Relaxed structures from a DFT study of Mo at the coincidence interface of Cu(111) with Ti-terminated TiN(111)

They can include metastable forms and reference structures, such as a clean host or a free molecule. Learned potentials proposed many of the starting structures, and made any amorphous part.

A slab (Cu84MoN27Ti36, net moment 1.4 μB), relaxed in r2SCAN with the first 30 atoms held:
148
Lattice="7.5849 4.3791 0 -7.5849 4.3791 0 0 0 34.93" pbc="T T F"
N -1.696 2.94 12.618
N 3.361 2.94 12.618
N 0.833 7.319 12.618
N 0.833 1.48 12.66
N -4.224 4.399 12.66
N 0.833 4.399 12.66
N 5.889 4.399 12.66
N -1.696 5.859 12.66
N 3.361 5.859 12.66
Ti -2.523 1.507 13.802
Ti 2.534 1.507 13.802
Ti -0.041 2.94 13.802
Ti 5.015 2.94 13.802
Ti -2.523 4.372 13.802
Ti 2.534 4.372 13.802
Ti 0.006 5.886 13.802
Ti 2.487 7.319 13.802
Ti 0.006 8.751 13.802
Cu -1.696 2.94 16.009
Cu 3.361 2.94 16.009
Cu 0.833 7.319 16.009
Cu -0.502 0.866 16.082
Cu -4.089 2.943 16.082
Cu 0.968 2.943 16.082
Cu -5.553 5.011 16.082
Cu -0.496 5.011 16.082
Cu 4.561 5.011 16.082
Cu -3.03 5.244 16.082
Cu 2.026 5.245 16.082
Cu -1.56 7.322 16.082
Mo -1.938 2.929 4.562
Ti -0.015 0.037 6.478
Ti -2.513 1.531 6.519
Ti 2.518 1.478 6.493
Ti -5.029 2.939 6.468
Ti -0.076 2.939 6.49
Ti 5.045 2.939 6.495
Ti -2.514 4.347 6.517
Ti 2.518 4.4 6.493
Ti -0.015 5.843 6.479
N 1.684 2.939 7.633
N -5.909 4.394 7.63
N 4.19 4.38 7.646
N -3.394 5.877 7.645
N 1.676 5.864 7.63
N -0.848 7.318 7.632
N -0.843 1.479 7.685
N -3.384 2.94 7.707
N -0.844 4.4 7.684
Ti 0.844 1.481 8.868
Ti -1.689 2.94 8.931
Ti 3.357 2.939 8.874
Ti -4.233 4.411 8.877
Ti 0.844 4.398 8.868
Ti 5.886 4.39 8.872
Ti 3.352 5.847 8.877
Ti -1.699 5.867 8.872
Ti 0.835 7.318 8.861
N -0.009 0.019 10.141
N -5.068 2.939 10.144
N 5.045 2.939 10.148
N -0.009 5.86 10.141
N -2.54 1.475 10.156
N 2.518 1.481 10.152
N -0.003 2.94 10.155
N -2.54 4.404 10.156
N 2.518 4.398 10.152
Ti -0.849 1.473 11.426
Ti -3.388 2.94 11.426
Ti 1.669 2.94 11.42
Ti -5.908 4.402 11.421
Ti -0.849 4.406 11.426
Ti 4.207 4.405 11.422
Ti -3.378 5.854 11.422
Ti 1.677 5.856 11.421
Ti -0.857 7.319 11.42
Cu -2.935 2.19 18.154
Cu -0.42 2.241 18.154
Cu 2.121 2.19 18.154
Cu -6.778 4.393 18.155
Cu -4.221 4.401 18.158
Cu -1.722 4.393 18.155
Cu 0.836 4.401 18.158
Cu 3.335 4.393 18.154
Cu 5.892 4.401 18.158
Cu -2.948 6.62 18.154
Cu -0.407 6.569 18.154
Cu 2.108 6.62 18.154
Cu -1.686 1.483 20.222
Cu 0.837 1.481 20.215
Cu -5.486 3.676 20.222
Cu -2.96 3.667 20.223
Cu -0.43 3.676 20.222
Cu 2.097 3.667 20.223
Cu 4.627 3.676 20.222
Cu -4.215 5.862 20.222
Cu -1.691 5.86 20.215
Cu 0.842 5.862 20.222
Cu 3.365 5.86 20.215
Cu -0.432 8.046 20.223
Cu -0.427 0.752 22.286
Cu -4.221 2.941 22.286
Cu -1.692 2.942 22.285
Cu 0.836 2.941 22.286
Cu 3.365 2.942 22.286
Cu -5.485 5.132 22.285
Cu -2.955 5.131 22.286
Cu -0.428 5.132 22.285
Cu 2.102 5.131 22.286
Cu 4.629 5.132 22.285
Cu -1.693 7.32 22.286
Cu 0.836 7.321 22.286
Cu -2.953 2.213 24.351
Cu -0.425 2.213 24.352
Cu 2.103 2.213 24.351
Cu -6.746 4.403 24.352
Cu -4.218 4.403 24.351
Cu -1.689 4.403 24.351
Cu 0.839 4.403 24.351
Cu 3.368 4.403 24.351
Cu 5.896 4.403 24.351
Cu -2.953 6.592 24.352
Cu -0.425 6.593 24.351
Cu 2.103 6.592 24.352
Cu -1.686 1.486 26.411
Cu 0.843 1.485 26.41
Cu -5.478 3.675 26.411
Cu -2.95 3.675 26.411
Cu -0.422 3.675 26.411
Cu 2.106 3.675 26.411
Cu 4.635 3.675 26.411
Cu -4.214 5.865 26.411
Cu -1.685 5.864 26.41
Cu 0.842 5.865 26.411
Cu 3.371 5.864 26.41
Cu -0.422 8.054 26.411
Cu -0.422 0.756 28.452
Cu -4.215 2.945 28.452
Cu -1.686 2.945 28.453
Cu 0.842 2.945 28.452
Cu 3.37 2.945 28.453
Cu -5.478 5.134 28.452
Cu -2.95 5.135 28.452
Cu -0.422 5.135 28.452
Cu 2.106 5.135 28.452
Cu 4.635 5.134 28.452
Cu -1.686 7.324 28.452
Cu 0.842 7.324 28.453

A slab (Cu84MoN27Ti36, net moment 3.5 μB), relaxed in r2SCAN with the first 30 atoms held:
148
Lattice="7.5849 4.3791 0 -7.5849 4.3791 0 0 0 34.93" pbc="T T F"
N -1.696 2.94 12.618
N 3.361 2.94 12.618
N 0.833 7.319 12.618
N 0.833 1.48 12.66
N -4.224 4.399 12.66
N 0.833 4.399 12.66
N 5.889 4.399 12.66
N -1.696 5.859 12.66
N 3.361 5.859 12.66
Ti -2.523 1.507 13.802
Ti 2.534 1.507 13.802
Ti -0.041 2.94 13.802
Ti 5.015 2.94 13.802
Ti -2.523 4.372 13.802
Ti 2.534 4.372 13.802
Ti 0.006 5.886 13.802
Ti 2.487 7.319 13.802
Ti 0.006 8.751 13.802
Cu -1.696 2.94 16.009
Cu 3.361 2.94 16.009
Cu 0.833 7.319 16.009
Cu -0.502 0.866 16.082
Cu -4.089 2.943 16.082
Cu 0.968 2.943 16.082
Cu -5.553 5.011 16.082
Cu -0.496 5.011 16.082
Cu 4.561 5.011 16.082
Cu -3.03 5.244 16.082
Cu 2.026 5.245 16.082
Cu -1.56 7.322 16.082
Mo -1.976 2.939 4.591
Ti -0.015 0.035 6.48
Ti -2.516 1.536 6.518
Ti 2.518 1.477 6.493
Ti -5.022 2.939 6.467
Ti -0.086 2.939 6.481
Ti 5.045 2.939 6.498
Ti -2.516 4.343 6.519
Ti 2.518 4.402 6.494
Ti -0.015 5.844 6.48
N 1.683 2.939 7.629
N -5.909 4.393 7.631
N 4.19 4.38 7.646
N -3.395 5.878 7.646
N 1.676 5.865 7.631
N -0.847 7.318 7.635
N -0.843 1.48 7.684
N -3.384 2.939 7.715
N -0.843 4.399 7.684
Ti 0.845 1.483 8.866
Ti -1.687 2.939 8.933
Ti 3.356 2.939 8.874
Ti -4.233 4.413 8.877
Ti 0.845 4.396 8.866
Ti 5.885 4.39 8.871
Ti 3.352 5.845 8.877
Ti -1.7 5.868 8.872
Ti 0.836 7.318 8.861
N -0.009 0.019 10.141
N -5.068 2.939 10.145
N 5.045 2.939 10.148
N -0.008 5.86 10.141
N -2.54 1.474 10.157
N 2.518 1.48 10.153
N -0.003 2.94 10.156
N -2.54 4.404 10.157
N 2.517 4.398 10.153
Ti -0.849 1.473 11.426
Ti -3.388 2.94 11.426
Ti 1.669 2.94 11.419
Ti -5.908 4.403 11.421
Ti -0.849 4.406 11.426
Ti 4.207 4.405 11.422
Ti -3.378 5.854 11.423
Ti 1.676 5.856 11.421
Ti -0.857 7.319 11.42
Cu -2.936 2.189 18.154
Cu -0.421 2.24 18.154
Cu 2.12 2.19 18.154
Cu -6.779 4.393 18.155
Cu -4.222 4.401 18.158
Cu -1.722 4.393 18.155
Cu 0.835 4.401 18.158
Cu 3.334 4.393 18.154
Cu 5.891 4.401 18.158
Cu -2.949 6.62 18.154
Cu -0.408 6.569 18.154
Cu 2.107 6.62 18.155
Cu -1.688 1.482 20.222
Cu 0.836 1.48 20.215
Cu -5.488 3.675 20.222
Cu -2.961 3.666 20.223
Cu -0.431 3.675 20.222
Cu 2.095 3.666 20.223
Cu 4.625 3.675 20.222
Cu -4.216 5.861 20.222
Cu -1.693 5.859 20.215
Cu 0.84 5.861 20.222
Cu 3.364 5.859 20.215
Cu -0.433 8.046 20.223
Cu -0.429 0.751 22.286
Cu -4.223 2.94 22.286
Cu -1.694 2.941 22.285
Cu 0.834 2.94 22.286
Cu 3.363 2.941 22.286
Cu -5.486 5.131 22.285
Cu -2.957 5.13 22.286
Cu -0.43 5.131 22.285
Cu 2.1 5.13 22.286
Cu 4.627 5.131 22.285
Cu -1.695 7.319 22.286
Cu 0.834 7.32 22.286
Cu -2.956 2.212 24.352
Cu -0.427 2.212 24.352
Cu 2.101 2.212 24.352
Cu -6.748 4.402 24.352
Cu -4.22 4.402 24.351
Cu -1.691 4.402 24.352
Cu 0.836 4.402 24.351
Cu 3.365 4.402 24.352
Cu 5.893 4.402 24.351
Cu -2.955 6.591 24.352
Cu -0.427 6.592 24.352
Cu 2.101 6.591 24.352
Cu -1.688 1.485 26.411
Cu 0.84 1.484 26.41
Cu -5.481 3.674 26.411
Cu -2.953 3.674 26.411
Cu -0.424 3.674 26.411
Cu 2.104 3.674 26.411
Cu 4.632 3.674 26.411
Cu -4.217 5.864 26.411
Cu -1.688 5.863 26.41
Cu 0.84 5.864 26.411
Cu 3.369 5.863 26.41
Cu -0.424 8.053 26.411
Cu -0.425 0.754 28.452
Cu -4.217 2.944 28.452
Cu -1.689 2.944 28.453
Cu 0.839 2.944 28.452
Cu 3.368 2.944 28.453
Cu -5.481 5.133 28.452
Cu -2.953 5.134 28.452
Cu -0.425 5.133 28.452
Cu 2.104 5.133 28.452
Cu 4.632 5.133 28.453
Cu -1.689 7.323 28.452
Cu 0.839 7.323 28.453

A slab (Cu83MoN27Ti36, net moment 5.6 μB), relaxed in r2SCAN with the first 30 atoms held:
147
Lattice="7.5849 4.3791 0 -7.5849 4.3791 0 0 0 34.93" pbc="T T F"
N -1.696 2.94 12.618
N 3.361 2.94 12.618
N 0.833 7.319 12.618
N 0.833 1.48 12.66
N -4.224 4.399 12.66
N 0.833 4.399 12.66
N 5.889 4.399 12.66
N -1.696 5.859 12.66
N 3.361 5.859 12.66
Ti -2.523 1.507 13.802
Ti 2.534 1.507 13.802
Ti -0.041 2.94 13.802
Ti 5.015 2.94 13.802
Ti -2.523 4.372 13.802
Ti 2.534 4.372 13.802
Ti 0.006 5.886 13.802
Ti 2.487 7.319 13.802
Ti 0.006 8.751 13.802
Cu -1.696 2.94 16.009
Cu 3.361 2.94 16.009
Cu 0.833 7.319 16.009
Cu -0.502 0.866 16.082
Cu -4.089 2.943 16.082
Cu 0.968 2.943 16.082
Cu -5.553 5.011 16.082
Cu -0.496 5.011 16.082
Cu 4.561 5.011 16.082
Cu -3.03 5.244 16.082
Cu 2.026 5.245 16.082
Cu -1.56 7.322 16.082
Ti -0.01 0.02 6.502
Ti -2.538 1.48 6.502
Ti 2.518 1.48 6.502
Ti -5.067 2.939 6.502
Ti -0.01 2.939 6.502
Ti 5.046 2.939 6.502
Ti -2.538 4.399 6.502
Ti 2.519 4.399 6.502
Ti -0.01 5.859 6.502
N -0.853 1.48 7.655
N -3.381 2.939 7.655
N 1.676 2.939 7.655
N -5.909 4.399 7.655
N -0.853 4.399 7.655
N 4.204 4.399 7.655
N -3.381 5.859 7.655
N 1.676 5.859 7.655
N -0.853 7.318 7.655
Ti 0.833 1.48 8.877
Ti -1.695 2.939 8.881
Ti 3.361 2.939 8.88
Ti -4.224 4.399 8.877
Ti 0.833 4.399 8.877
Ti 5.89 4.399 8.877
Ti -1.695 5.859 8.877
Ti 3.361 5.859 8.877
Ti 0.833 7.318 8.881
N -0.01 0.019 10.149
N -2.538 1.48 10.149
N 2.519 1.48 10.149
N -5.067 2.939 10.15
N -0.011 2.94 10.15
N 5.046 2.94 10.15
N -2.538 4.399 10.149
N 2.519 4.399 10.149
N -0.01 5.859 10.149
Ti -0.851 1.476 11.425
Ti -3.386 2.94 11.424
Ti 1.671 2.94 11.424
Ti -5.907 4.403 11.424
Ti -0.851 4.403 11.424
Ti 4.206 4.403 11.424
Ti -3.379 5.855 11.425
Ti 1.677 5.855 11.425
Ti -0.857 7.319 11.424
Cu -2.935 2.19 18.152
Cu -0.42 2.24 18.155
Cu 2.12 2.19 18.153
Cu -6.779 4.393 18.155
Cu -4.221 4.4 18.159
Cu -1.723 4.392 18.155
Cu 0.836 4.401 18.159
Cu 3.334 4.392 18.154
Cu 5.892 4.402 18.159
Cu -2.948 6.619 18.155
Cu -0.407 6.567 18.153
Cu 2.107 6.618 18.154
Cu -1.687 1.482 20.224
Cu 0.836 1.479 20.216
Cu -5.487 3.674 20.223
Cu -2.96 3.666 20.225
Cu -0.43 3.675 20.219
Cu 2.096 3.666 20.224
Cu 4.626 3.675 20.223
Cu -4.219 5.863 20.218
Cu -1.692 5.859 20.215
Cu 0.841 5.86 20.224
Cu 3.369 5.861 20.212
Cu -0.432 8.041 20.219
Cu -0.423 0.746 22.28
Cu -4.215 2.943 22.288
Cu -1.688 2.943 22.287
Cu 0.837 2.941 22.286
Cu 3.363 2.945 22.288
Cu -5.485 5.134 22.287
Cu -2.958 5.135 22.28
Cu -0.426 5.131 22.285
Cu 2.11 5.134 22.279
Cu 4.635 5.134 22.287
Cu -1.69 7.316 22.288
Cu 0.839 7.317 22.288
Cu -6.746 4.394 24.348
Cu -4.221 4.408 24.348
Cu 0.849 4.408 24.348
Cu 3.375 4.408 24.349
Cu 5.899 4.396 24.348
Cu -2.959 6.594 24.349
Cu 2.113 6.594 24.349
Cu -2.948 2.215 24.359
Cu -0.423 2.203 24.35
Cu 2.101 2.215 24.357
Cu -1.695 4.407 24.351
Cu -0.424 6.588 24.357
Cu -1.709 1.451 26.425
Cu 0.865 1.451 26.422
Cu -5.479 3.672 26.404
Cu -2.99 3.669 26.425
Cu 2.144 3.669 26.423
Cu 4.634 3.673 26.404
Cu -4.215 5.863 26.413
Cu -1.702 5.897 26.423
Cu 0.857 5.897 26.424
Cu 3.37 5.862 26.415
Cu -0.422 8.052 26.413
Mo -0.423 3.672 26.534
Cu -0.422 0.757 28.458
Cu -4.238 2.925 28.468
Cu 3.393 2.926 28.467
Cu -5.453 5.121 28.465
Cu -2.947 5.131 28.459
Cu 2.103 5.131 28.46
Cu 4.607 5.121 28.469
Cu -1.683 7.35 28.465
Cu 0.839 7.35 28.467
Cu -1.721 2.923 28.569
Cu 0.875 2.922 28.567
Cu -0.423 5.171 28.567

A slab (Cu83MoN27Ti36, net moment 3.5 μB), relaxed in r2SCAN with the first 30 atoms held:
147
Lattice="7.5849 4.3791 0 -7.5849 4.3791 0 0 0 34.93" pbc="T T F"
N -1.696 2.94 12.618
N 3.361 2.94 12.618
N 0.833 7.319 12.618
N 0.833 1.48 12.66
N -4.224 4.399 12.66
N 0.833 4.399 12.66
N 5.889 4.399 12.66
N -1.696 5.859 12.66
N 3.361 5.859 12.66
Ti -2.523 1.507 13.802
Ti 2.534 1.507 13.802
Ti -0.041 2.94 13.802
Ti 5.015 2.94 13.802
Ti -2.523 4.372 13.802
Ti 2.534 4.372 13.802
Ti 0.006 5.886 13.802
Ti 2.487 7.319 13.802
Ti 0.006 8.751 13.802
Cu -1.696 2.94 16.009
Cu 3.361 2.94 16.009
Cu 0.833 7.319 16.009
Cu -0.502 0.866 16.082
Cu -4.089 2.943 16.082
Cu 0.968 2.943 16.082
Cu -5.553 5.011 16.082
Cu -0.496 5.011 16.082
Cu 4.561 5.011 16.082
Cu -3.03 5.244 16.082
Cu 2.026 5.245 16.082
Cu -1.56 7.322 16.082
Mo 0.975 1.725 4.59
Ti 0.028 0.086 6.48
Ti -2.523 1.477 6.48
Ti 2.459 1.488 6.519
Ti 0.027 2.892 6.519
Ti 5.044 2.942 6.494
Ti -5.077 2.951 6.48
Ti -2.538 4.4 6.498
Ti 2.496 4.359 6.467
Ti -0.006 5.858 6.493
N -3.384 2.934 7.635
N -0.862 4.421 7.646
N 4.199 4.402 7.631
N -3.357 5.861 7.646
N 1.681 5.856 7.631
N -0.856 7.312 7.628
N -0.857 1.471 7.684
N 1.677 2.942 7.716
N -5.914 4.391 7.684
Ti 0.829 1.472 8.93
Ti -1.701 2.948 8.875
Ti 3.378 2.941 8.881
Ti -4.213 4.399 8.871
Ti 0.826 4.414 8.877
Ti 5.886 4.387 8.866
Ti -1.693 5.863 8.871
Ti 3.36 5.856 8.857
Ti 0.824 7.309 8.869
N -2.539 1.479 10.141
N -5.067 2.938 10.141
N -2.537 4.4 10.149
N 2.519 4.4 10.145
N -0.014 0.013 10.156
N 2.525 1.479 10.157
N -0.014 2.945 10.157
N 5.047 2.941 10.153
N -0.009 5.861 10.153
Ti -0.853 1.476 11.426
Ti -3.387 2.939 11.42
Ti 1.671 2.942 11.426
Ti -5.906 4.401 11.425
Ti -0.85 4.403 11.423
Ti 4.206 4.406 11.421
Ti -3.38 5.854 11.423
Ti 1.68 5.856 11.421
Ti -0.857 7.321 11.419
Cu -2.937 2.188 18.154
Cu -0.422 2.24 18.155
Cu 2.12 2.189 18.155
Cu -6.779 4.392 18.155
Cu -4.222 4.4 18.157
Cu -1.723 4.392 18.155
Cu 0.834 4.4 18.159
Cu 3.333 4.392 18.155
Cu 5.89 4.4 18.158
Cu -2.95 6.618 18.154
Cu -0.408 6.569 18.153
Cu 2.106 6.619 18.154
Cu -1.689 1.481 20.222
Cu 0.835 1.48 20.217
Cu -5.488 3.676 20.222
Cu -2.961 3.665 20.222
Cu -0.431 3.674 20.225
Cu 2.094 3.665 20.225
Cu 4.624 3.673 20.221
Cu -4.216 5.86 20.222
Cu -1.692 5.858 20.215
Cu 0.84 5.861 20.222
Cu 3.362 5.859 20.214
Cu -0.434 8.046 20.222
Cu -0.43 0.752 22.288
Cu -4.223 2.938 22.283
Cu -1.693 2.938 22.287
Cu 0.833 2.939 22.293
Cu 3.361 2.939 22.287
Cu -5.486 5.132 22.287
Cu -2.954 5.128 22.282
Cu -0.428 5.131 22.287
Cu 2.097 5.129 22.288
Cu 4.623 5.128 22.282
Cu -1.695 7.319 22.283
Cu 0.834 7.322 22.282
Cu -2.956 2.208 24.347
Cu -4.216 4.403 24.346
Cu 5.89 4.403 24.346
Cu -2.954 6.587 24.347
Cu -0.424 6.593 24.347
Cu 2.099 6.594 24.347
Cu -0.424 2.213 24.362
Cu 2.1 2.213 24.361
Cu -6.747 4.409 24.35
Cu -1.684 4.397 24.35
Cu 0.837 4.399 24.36
Cu 3.359 4.397 24.351
Cu -1.68 1.488 26.407
Cu 0.84 1.506 26.446
Cu -5.484 3.674 26.397
Cu -2.951 3.673 26.397
Cu -0.404 3.661 26.446
Cu 2.083 3.661 26.445
Cu 4.629 3.673 26.397
Cu -4.226 5.867 26.407
Cu -1.688 5.858 26.396
Cu 0.839 5.853 26.407
Cu 3.367 5.858 26.396
Cu -0.423 8.054 26.397
Cu -0.439 0.731 28.418
Cu -1.714 2.941 28.418
Cu 3.391 2.94 28.418
Cu -5.468 5.11 28.419
Cu -2.951 5.13 28.446
Cu 4.628 5.13 28.446
Cu -0.436 5.153 28.419
Cu 2.113 5.154 28.418
Cu 0.839 7.324 28.447
Cu -4.218 2.942 28.452
Cu -1.69 7.32 28.452

A slab (Cu83MoN27Ti36, net moment 8.5 μB), relaxed in r2SCAN with the first 30 atoms held:
147
Lattice="7.5849 4.3791 0 -7.5849 4.3791 0 0 0 34.93" pbc="T T F"
N -1.696 2.94 12.618
N 3.361 2.94 12.618
N 0.833 7.319 12.618
N 0.833 1.48 12.66
N -4.224 4.399 12.66
N 0.833 4.399 12.66
N 5.889 4.399 12.66
N -1.696 5.859 12.66
N 3.361 5.859 12.66
Ti -2.523 1.507 13.802
Ti 2.534 1.507 13.802
Ti -0.041 2.94 13.802
Ti 5.015 2.94 13.802
Ti -2.523 4.372 13.802
Ti 2.534 4.372 13.802
Ti 0.006 5.886 13.802
Ti 2.487 7.319 13.802
Ti 0.006 8.751 13.802
Cu -1.696 2.94 16.009
Cu 3.361 2.94 16.009
Cu 0.833 7.319 16.009
Cu -0.502 0.866 16.082
Cu -4.089 2.943 16.082
Cu 0.968 2.943 16.082
Cu -5.553 5.011 16.082
Cu -0.496 5.011 16.082
Cu 4.561 5.011 16.082
Cu -3.03 5.244 16.082
Cu 2.026 5.245 16.082
Cu -1.56 7.322 16.082
Ti -0.01 0.02 6.502
Ti -2.538 1.48 6.502
Ti 2.519 1.48 6.502
Ti -5.067 2.939 6.502
Ti -0.01 2.939 6.502
Ti 5.046 2.939 6.502
Ti -2.538 4.399 6.502
Ti 2.519 4.399 6.502
Ti -0.01 5.859 6.502
N -0.853 1.48 7.656
N -3.381 2.939 7.656
N 1.676 2.939 7.656
N -5.909 4.399 7.656
N -0.853 4.399 7.656
N 4.204 4.399 7.656
N -3.381 5.859 7.656
N 1.676 5.859 7.656
N -0.853 7.318 7.656
Ti 0.833 1.479 8.877
Ti -1.695 2.939 8.881
Ti 3.361 2.939 8.881
Ti -4.224 4.399 8.877
Ti 0.833 4.399 8.877
Ti 5.89 4.399 8.877
Ti -1.695 5.859 8.877
Ti 3.361 5.859 8.877
Ti 0.833 7.318 8.881
N -0.01 0.019 10.15
N -2.538 1.48 10.15
N 2.519 1.48 10.15
N -5.067 2.939 10.15
N -0.011 2.94 10.15
N 5.046 2.939 10.15
N -2.538 4.399 10.15
N 2.518 4.399 10.15
N -0.01 5.859 10.15
Ti -0.851 1.476 11.425
Ti -3.386 2.94 11.424
Ti 1.671 2.94 11.424
Ti -5.907 4.404 11.424
Ti -0.85 4.404 11.424
Ti 4.206 4.404 11.424
Ti -3.379 5.855 11.424
Ti 1.678 5.855 11.424
Ti -0.858 7.319 11.424
Cu -2.937 2.189 18.154
Cu -0.421 2.24 18.154
Cu 2.12 2.19 18.153
Cu -6.779 4.393 18.155
Cu -4.221 4.401 18.158
Cu -1.722 4.392 18.154
Cu 0.835 4.4 18.157
Cu 3.333 4.392 18.154
Cu 5.891 4.401 18.158
Cu -2.949 6.619 18.154
Cu -0.407 6.569 18.154
Cu 2.107 6.62 18.154
Cu -1.687 1.483 20.222
Cu 0.836 1.482 20.215
Cu -5.487 3.677 20.222
Cu -2.96 3.666 20.223
Cu -0.43 3.675 20.222
Cu 2.095 3.667 20.222
Cu 4.625 3.675 20.223
Cu -4.216 5.862 20.221
Cu -1.692 5.86 20.215
Cu 0.841 5.861 20.221
Cu 3.364 5.86 20.215
Cu -0.433 8.047 20.223
Cu -0.426 0.753 22.285
Cu -4.221 2.941 22.286
Cu -1.691 2.944 22.285
Cu 0.836 2.941 22.286
Cu 3.364 2.943 22.285
Cu -5.485 5.133 22.284
Cu -2.957 5.133 22.283
Cu -0.428 5.133 22.284
Cu 2.102 5.131 22.286
Cu 4.63 5.134 22.283
Cu -1.693 7.32 22.286
Cu 0.836 7.32 22.283
Cu -0.425 2.214 24.349
Cu 0.839 4.405 24.349
Cu -2.949 2.216 24.351
Cu 2.104 2.215 24.35
Cu -6.745 4.402 24.352
Cu -4.22 4.407 24.351
Cu -1.69 4.405 24.352
Cu 3.37 4.405 24.351
Cu 5.899 4.407 24.35
Cu -2.957 6.596 24.352
Cu -0.424 6.59 24.352
Cu 2.104 6.589 24.352
Cu -1.681 1.49 26.416
Cu 0.841 1.484 26.417
Cu -5.483 3.667 26.408
Cu -2.958 3.681 26.409
Cu -0.424 3.675 26.418
Cu 2.106 3.676 26.417
Cu 4.64 3.681 26.409
Cu -4.223 5.869 26.416
Cu -1.696 5.866 26.408
Cu 0.84 5.857 26.416
Cu 3.378 5.867 26.408
Cu -0.422 8.046 26.409
Cu -0.448 0.711 28.476
Cu -4.217 2.945 28.457
Cu -1.739 2.947 28.477
Cu 3.419 2.948 28.477
Cu -5.457 5.089 28.476
Cu -2.956 5.137 28.466
Cu 4.636 5.137 28.467
Cu -0.452 5.178 28.476
Cu 2.132 5.178 28.476
Cu -1.689 7.324 28.458
Cu 0.84 7.321 28.467
Mo 0.84 2.945 28.636
